r²SCAN+rVV10 gives the band of the bend of OH bonded to Ru and Si (mixed with the Si-O stretch of O bonded to Ru and Si; one mode per cell) at the reacting site after the step O-Ru(EtCp)* + N2H4 → O-Ru(NHNH2)* + EtCpH (earlier: Ru(EtCp)(dmpd) binds at O-H and loses dmpd as Hdmpd; dmpd = 2,4-dimethylpentadienyl) on OH-terminated α-cristobalite SiO₂(101) with 4.9 single Si-OH groups per nm² (1.6 nm² cell) (remark: the product may have lower forms) a share of the named motion in the band of 51 %.